Simulation summary

PdCu14Al [Amm2, #38] was studied in r2SCAN, where its orbital-resolved DOS at E_F for Pd 4d (eV⁻¹ per Pd atom) equals 0.21, its orbital-resolved DOS at E_F for Cu 3d (eV⁻¹ per Cu atom) equals 0.097 and its orbital-resolved DOS at E_F for Al 3p (eV⁻¹ per Al atom) equals 0.51. FePd5Pt6 [Immm, #71] was studied in r2SCAN, where its orbital-resolved DOS at E_F for Fe 3d (eV⁻¹ per Fe atom) equals 0.34, its orbital-resolved DOS at E_F for Pd 4d (eV⁻¹ per Pd atom) equals 0.94 and its orbital-resolved DOS at E_F for Pt 5d (eV⁻¹ per Pt atom) equals 0.95. La3RuSb [Pnma, #62] was studied in r²SCAN+rVV10, where its orbital-resolved DOS at E_F for La 5d (eV⁻¹ per La atom) equals 0.73, its orbital-resolved DOS at E_F for La 4f (eV⁻¹ per La atom) equals 0.059, its orbital-resolved DOS at E_F for Ru 4d (eV⁻¹ per Ru atom) equals 0.18, its orbital-resolved DOS at E_F for Sb 5s (eV⁻¹ per Sb atom) equals 0.016 and its orbital-resolved DOS at E_F for Sb 5p (eV⁻¹ per Sb atom) equals 0.12. Tl3Sr2CeSe6 [C2/m, #12] was studied in r²SCAN+rVV10, where its orbital-resolved DOS at E_F for Tl 6s (eV⁻¹ per Tl atom) equals 0.51, its orbital-resolved DOS at E_F for Tl 6p (eV⁻¹ per Tl atom) equals 0.023, its orbital-resolved DOS at E_F for Sr 4d (eV⁻¹ per Sr atom) equals 0.13, its orbital-resolved DOS at E_F for Ce 5d (eV⁻¹ per Ce atom) equals 0.16, its orbital-resolved DOS at E_F for Ce 4f (eV⁻¹ per Ce atom) equals 1.18 and its orbital-resolved DOS at E_F for Se 4p (eV⁻¹ per Se atom) equals 0.59. Within r2SCAN, Sr2Ni3PtSn4 [P-4m2, #115] is found to have an orbital-resolved DOS at E_F for Sr 4d (eV⁻¹ per Sr atom) of 0.42, an orbital-resolved DOS at E_F for Ni 3d (eV⁻¹ per Ni atom) of 0.56, an orbital-resolved DOS at E_F for Pt 5d (eV⁻¹ per Pt atom) of 0.35, an orbital-resolved DOS at E_F for Sn 5s (eV⁻¹ per Sn atom) of 0.037 and an orbital-resolved DOS at E_F for Sn 5p (eV⁻¹ per Sn atom) of 0.44. Sc2RhAu6 [C2/m, #12] was studied in r2SCAN, where its orbital-resolved DOS at E_F for Sc 3d (eV⁻¹ per Sc atom) equals 0.48, its orbital-resolved DOS at E_F for Rh 4d (eV⁻¹ per Rh atom) equals 0.37 and its orbital-resolved DOS at E_F for Au 5d (eV⁻¹ per Au atom) equals 0.058. LaSc3Ag4 [P4/mmm] was studied in r2SCAN, where its orbital-resolved DOS at E_F for La 5d (eV⁻¹ per La atom) equals 0.97, its orbital-resolved DOS at E_F for La 4f (eV⁻¹ per La atom) equals 0.12, its orbital-resolved DOS at E_F for Sc 3d (eV⁻¹ per Sc atom) equals 0.99 and its orbital-resolved DOS at E_F for Ag 4d (eV⁻¹ per Ag atom) equals 0.057. Within r2SCAN, Zr2GaGe [P21/m, #11] is found to have an orbital-resolved DOS at E_F for Zr 4d (eV⁻¹ per Zr atom) of 0.66, an orbital-resolved DOS at E_F for Ga 4s (eV⁻¹ per Ga atom) of 0.004, an orbital-resolved DOS at E_F for Ga 4p (eV⁻¹ per Ga atom) of 0.085, an orbital-resolved DOS at E_F for Ge 4s (eV⁻¹ per Ge atom) of 0.004 and an orbital-resolved DOS at E_F for Ge 4p (eV⁻¹ per Ge atom) of 0.058.